First-principles data

Mg2ZnO3 (No. 71), (010) in-plane biaxial strain of +1% by PET-MAD-S 1.6 (machine-learned potential) => strain energy E_s 1.710 meV per atom, average in-plane normal stress (+ tensile, − compressive) 2.813 GPa